Computed values

We ran MS-PBEl on Y2Sc6O in Fm-3m, #225 and found that its electronic density of states near the Fermi level (within about 0.4 eV) is 1.464 states/eV per atom.

When Y4RuPt3 in P4/mmm, #123 is calculated with HSE06, the electronic density of states near the Fermi level (within about 0.4 eV) is 0.363 states/eV per atom.

We ran HSE06 on a substitutional Cr impurity at the Co site in Co3NiAs3S5 in R3, #146 (1 out of 6) and found that its electronic density of states near the Fermi level (within about 0.4 eV) is 0.255 states/eV per atom.

When Bi2Te3-type In2Te3 in R-3m, #166 is calculated with LDA, the electronic density of states near the Fermi level (within about 0.4 eV) is 0.399 states/eV per atom.

When Y3IrO7 in C2221 is calculated with PBEsol (remark: not the ground state), the electronic density of states near the Fermi level (within about 0.4 eV) is 0.370 states/eV per atom and the largest local magnetic moment (spin contribution) is 1.091 μ_B.

We ran PBEsol on Cd3SnS4 in P4/mmm, #123 and found that its electronic density of states near the Fermi level (within about 0.4 eV) is 0.138 states/eV per atom.

We ran r2SCAN on Nb4Co6GaGe in P-6m2, #187 and found that its electronic density of states near the Fermi level (within about 0.4 eV) is 1.138 states/eV per atom.

We ran PBEsol on Ni2Ge in P-62m, #189 and found that its electronic density of states near the Fermi level (within about 0.4 eV) is 0.501 states/eV per atom.

We ran HSE06 on a substitutional As impurity at the Se site (site 4 of 6) in a sheet of PdZrWSe6 (1 out of 18) and found that its electronic density of states near the Fermi level (within about 0.4 eV) is 0.196 states/eV per atom.

We ran r²SCAN+SOC on a neutral Ca-on-Sn antisite in Ca3Sn in P63/mmc (24-atom cell) and found that its electronic density of states near the Fermi level (within about 0.4 eV) is 0.643 states/eV per atom.

We ran PBEsol on a substitutional O impurity at the N site (site 2 of 3) in Ti3VCN3 in R3m, #160 (1 out of 12) and found that its electronic density of states near the Fermi level (within about 0.4 eV) is 0.399 states/eV per atom.

We ran r2SCAN on a substitutional Pb impurity at the Sn site (site 3 of 4) in NiAuSn6 in C2/m, #12 (1 out of 24) (remark: doubtful) and found that its electronic density of states near the Fermi level (within about 0.4 eV) is 0.450 states/eV per atom.

When a neutral As vacancy in BaPd2PAs in I4/mmm, #139 (30-atom supercell) is calculated with mBEEF, the electronic density of states near the Fermi level (within about 0.4 eV) is 0.348 states/eV per atom.

We ran PBEsol on a neutral Ag-on-Mn antisite in MnPt2Ag in P4/mmm (32-atom cell) and found that its electronic density of states near the Fermi level (within about 0.4 eV) is 0.648 states/eV per atom, its spin polarization around the Fermi energy is 1.62 %, its net spin magnetization integrated over the cell is 4.124 μ_B and its largest local magnetic moment (spin contribution) is 3.496 μ_B.

When Ba2Au5Ag5 in Pmmm, #47 is calculated with r2SCAN, the electronic density of states near the Fermi level (within about 0.4 eV) is 0.384 states/eV per atom.

We ran HSE06 on a neutral La-on-Ba antisite in BaLaTe2 in R3m, #160 (28-atom supercell) and found that its electronic density of states near the Fermi level (within about 0.4 eV) is 0.459 states/eV per atom.

When Sn substituting for As (site 2 of 2) in Ca8As5S in I-4 (1 in 10) is calculated with SOGGA11, the electronic density of states near the Fermi level (within about 0.4 eV) is 0.122 states/eV per atom.

We ran r²SCAN+rVV10 on a neutral Sb-on-Ni antisite in CaNiSb2 in P4/nmm, #129 (32-atom supercell) and found that its electronic density of states near the Fermi level (within about 0.4 eV) is 0.476 states/eV per atom.

When MgHfPtZn in F-43m, #216 is calculated with HSE06, the electronic density of states near the Fermi level (within about 0.4 eV) is 0.330 states/eV per atom.

When a neutral Fr vacancy in Fr2HgF6 in Fm-3m (36-atom cell) is calculated with HSE06 (remark: doubtful: the average over energy may be far from the value at the Fermi level itself, and can even change the other way), the electronic density of states near the Fermi level (within about 0.4 eV) is 0.625 states/eV per atom.

When Ni3AuO in Pm-3m, #221 is calculated with SG4, the electronic density of states near the Fermi level (within about 0.4 eV) is 1.397 states/eV per atom.

We ran r2SCAN on Pd5Se2 in P-1, #2 and found that its electronic density of states near the Fermi level (within about 0.4 eV) is 0.593 states/eV per atom.

When a substitutional C impurity at the N site (next to 6 V) in NbVN2 in P-6m2, #187 (1 out of 24) is calculated with r²SCAN+D3(BJ)-ATM, the electronic density of states near the Fermi level (within about 0.4 eV) is 0.334 states/eV per atom.

When HfSnS2Te2 in Cm, #8 is calculated with SCAN+rVV10, the electronic density of states near the Fermi level (within about 0.4 eV) is 0.292 states/eV per atom.